DFT-r2SCAN gives the niobium gallium nitride Nb$_{10}$Ga$_{6}$N (P-31m) a permittivity at 633 nm (ε1) of 0.84 and a permittivity at 633 nm (ε2) of 28.

DFT-r2SCAN predicts that the calcium magnesium rhodium germanide CaMgRhGe$_{2}$ (I-4m2) has a permittivity at 633 nm (ε1) of 1.1 and a permittivity at 633 nm (ε2) of 10.

DFT-r2SCAN gives intermetallic Cu$_{2}$Au$_{6}$Al (C2/m) a permittivity at 633 nm (ε1) of -13 and a permittivity at 633 nm (ε2) of 6.8.

DFT-r2SCAN predicts that intermetallic Sr$_{2}$CaAu$_{4}$Zn$_{3}$ (P-4m2) has a permittivity at 633 nm (ε1) of -11 and a permittivity at 633 nm (ε2) of 13.

DFT-r2SCAN gives the yttrium palladium aluminum germanide Y$_{2}$Pd$_{4}$AlGe$_{3}$ (P-4m2) a permittivity at 633 nm (ε1) of -4.3 and a permittivity at 633 nm (ε2) of 13.

DFT-r2SCAN gives Zr4Cu3 (I4/mmm) a permittivity at 633 nm (ε1) of 3.4 and a permittivity at 633 nm (ε2) of 27.

DFT-r2SCAN predicts that La3AuZn3 (Imm2) has a permittivity at 633 nm (ε1) of -11 and a permittivity at 633 nm (ε2) of 16.

DFT-r2SCAN gives intermetallic ScTi$_{2}$Ir$_{3}$ (P4/mmm) a permittivity at 633 nm (ε1) of 16 and a permittivity at 633 nm (ε2) of 35.

DFT-r2SCAN gives intermetallic Sc$_{4}$PdZn$_{2}$Ga (R-3m) a permittivity at 633 nm (ε1) of 1.1 and a permittivity at 633 nm (ε2) of 15.

DFT-r2SCAN predicts that Sc4VRu5 (P4/mmm) has a permittivity at 633 nm (ε1) of 3.2 and a permittivity at 633 nm (ε2) of 22.

DFT-r2SCAN gives Ca2Pd2Sn3 (C2/m) a permittivity at 633 nm (ε1) of -4.1 and a permittivity at 633 nm (ε2) of 18.

r2SCAN+rVV10 gives ReOF$_{3}$ (P4$_{2}$/mnm) a permittivity at 633 nm (ε1) of 0.59 and a permittivity at 633 nm (ε2) of 0.52.

DFT-r2SCAN predicts that the palladium copper telluride Pd$_{4}$CuTe (Cmcm) has a permittivity at 633 nm (ε1) of -7.0 and a permittivity at 633 nm (ε2) of 21.

DFT-r2SCAN predicts that intermetallic La$_{2}$Co$_{3}$ (Cmce) has a permittivity at 633 nm (ε1) of 2.2 and a permittivity at 633 nm (ε2) of 28.

DFT-r2SCAN predicts that BiTiGeO$_{6}$ (P-31c) has a permittivity at 633 nm (ε1) of 5.9 and a permittivity at 633 nm (ε2) of 2.9.

DFT-r2SCAN predicts that Au2ZnSb (C2/m) has a permittivity at 633 nm (ε1) of -23 and a permittivity at 633 nm (ε2) of 19.